Calculated properties

* zinc blende AlP, substitutional C on the Al site (C_Al), charge state +1: r²SCAN off-centre shift of carbon relative to the lattice site 0.00 angstrom